compound; symmetry; system; theory; result; experimental value
Rb2CrF6; I4/mmm; -; r2SCAN meta-GGA; "mass per unit volume 3.66 g cm⁻³; energy above the lowest-energy combination of other phases 6 meV per atom; E_coh 4.17 eV per atom"; -
NbFe; R-3m; -; r2SCAN meta-GGA; "mass per unit volume 8.37 g cm⁻³; energy above the lowest-energy combination of other phases 5 meV per atom; E_coh 5.57 eV per atom; total density of states (TDOS) at EF 0.76 per eV per atom"; -
GeSiS4; I-4; -; r2SCAN meta-GGA; "mass per unit volume 2.72 g cm⁻³; energy above the lowest-energy combination of other phases 9 meV per atom; E_coh 3.97 eV per atom"; -
tetragonal double perovskite Sr2GaSbO6; -; -; r2SCAN meta-GGA; "mass per unit volume 6.30 g cm⁻³; energy above the lowest-energy combination of other phases -13 meV per atom; E_coh 5.07 eV per atom"; density = 6.22 g/cm³ (tetragonal)
Sc3P; Cmcm, No. 63; spin-paired calculation; r2SCAN meta-GGA; "mass per unit volume 3.35 g cm⁻³; E_coh 4.75 eV per atom; total density of states (TDOS) at EF 0.914 per eV per atom"; -
Mg4Nb2O9; P-3c1, No. 165; -; r2SCAN meta-GGA; "mass per unit volume 4.41 g cm⁻³; energy above the lowest-energy combination of other phases -15 meV per atom; E_coh 6.01 eV per atom"; -
YMn7O12; Im-3, No. 204; -; r2SCAN+U; "mass per unit volume 5.38 g cm⁻³; energy above the lowest-energy combination of other phases 49 meV per atom; total density of states (TDOS) at EF 0.15 per eV per atom"; -
YTi4N6; Cmcm, No. 63; -; r2SCAN meta-GGA; "mass per unit volume 5.24 g cm⁻³; energy above the lowest-energy combination of other phases -27 meV per atom; E_coh 6.52 eV per atom; total density of states (TDOS) at EF 0.16 per eV per atom"; -